Q: What does B3LYP-D4/C-PCM give for the first transition state in the aqueous cleavage of the Zn-O bond of Zn(OH)(H2O)2-OZn(OH)(H2O)2 (a cluster model of an oxide of In, Ga, Zn or Sn, such as IGZO or ITO) by H3PO4 (3 further explicit waters, etchant at 1 mol/L, a path on which the metal first binds the new group; at this point: Zn-O forms)?
A: The length of the partially formed Zn-O bond is 2.654 Å and the entering group–reaction centre–leaving group angle is 76 °.